First-principles data

antiperovskite Cu3AgN / r²SCAN (remark: doubtful) / density of states within about 0.4 eV of the Fermi energy 0.308 states/eV per atom
zinc-blende gallium(III) antimonide, -0.8% uniaxial strain along [001] / PBE+D3 / strain-induced change in total energy 0.270 meV atom⁻¹ / uniaxial stress (tension positive) -0.394 GPa
MnCoNi4Al4 in P4mm, No. 99, +1% biaxial strain in the (001) plane / LDA / density of states within about 0.2 eV of the Fermi energy 0.529 states/eV per atom / near-EF spin polarization 7.06 % / largest atomic spin magnetic moment 3.078 μB
YGaP2 in P-4m2, No. 115 / r²SCAN / ΔEf -0.74 eV per atom
TiNi3 in Pm-3m, No. 221, on the lattice of FeNi3 / GGA-PBEsol / magnetic moment 0.00 μ_B/atom
tetragonal Ruddlesden-Popper Sr3Hf2O7 in I4/mmm, No. 139, +1.6% biaxial strain in the (001) plane / r²SCAN+D3(BJ)-ATM+SOC / calculated min. direct gap 4.215 eV
ordered AlTe0.25Se0.5S0.25, sheet / r²SCAN (remark: doubtful) / ionization potential (IP) 5.73 eV
MnCo2Ni in P4/mmm, No. 123 / MACE-MPA-0 (machine-learned potential) / ΔEf -0.02 eV per atom
nickel titanium in Pmma, No. 51, at 9 GPa / GGA-PBE / density of states within about 0.2 eV of the Fermi energy 1.000 states/eV per atom / average electron speed at the Fermi level 2.834 10⁵ m/s
K3Cl2I in P-6m2, No. 187, at 6 GPa / GGA-PBE / harmonic mean of the directional hole effective masses 0.756 m_0
Pb2SeTe in R-3m / GGA-PBE / C44 39.05 GPa / Poisson's ratio (Voigt–Reuss–Hill average) 0.250 / aggregate compressional wave velocity VP 3.107 km/s / aggregate shear-wave velocity VS 1.794 km/s / elastic Debye temperature θD 185.9 K
SrCaSn2O6 in I-42m / PBE0@PBE / calculated min. direct gap 4.400 eV
NaSrIn3P4 in P-43m, No. 215 / GGA-PBEsol / harmonic mean of the directional hole effective masses 0.171 m_0 / isotropic shear modulus μ (Hill approximation) 11.54 GPa / Hill-averaged Young's modulus 32.09 GPa / C11 70.95 GPa / C12 37.64 GPa
SrPbHfTiO6 in Pmm2, No. 25, -3.6% uniaxial strain along [100] / GGA-PBEsol / CBM effective mass 0.83 m_0
molybdic oxide, sheet / HSE06@PBE / calculated VBM–CBM gap 3.52 eV
PbGe7 in I-42m / r²SCAN / density of states within about 0.2 eV of the Fermi energy 0.031 states/eV per atom
KRbCo2O3 in R-3m, No. 166 / CHGNet 0.3.0 (machine-learned potential) (remark: not the ground state) / C44 1.94 GPa / Poisson's ratio (Voigt–Reuss–Hill average) 0.334
ordered Na0.5Li0.5S in P3m1, No. 156, -0.75% biaxial strain in the (0001) plane / PBE+D3(BJ) / harmonic mean of the directional hole effective masses 1.435 m_0
CuAu-ordered GaAs0.5P0.5 / GGA-PBEsol / volume per atom 21.8 A^3/atom
Ru6BSi2 in P-62m, on the lattice of Ni6BSi2 / GGA-PBE / mean NN distance 2.223 Å / mean first-shell distance at the Ru site 2.485 Å
CsYHgSe3 in Cmcm, No. 63, +2% biaxial strain in the (001) plane / LDA / CBM effective mass 0.20 m_0
In5P2AsBi2 in Cm, No. 8 / PET-OMAD-S (machine-learned potential) (remark: without LO-TO splitting) / highest optical phonon frequency at Γ 305 cm⁻¹
L12 PdFe3, spins ferromagnetic / GGA-PBE / density of states within about 0.4 eV of the Fermi energy 1.088 states/eV per atom / near-EF spin polarization -65.35 % / largest atomic spin magnetic moment 2.729 μB
ordered Ge1.5Si1.5N4 in P-6, No. 174 / r²SCAN (remark: doubtful) / harmonic mean of the directional hole effective masses 4.451 m_0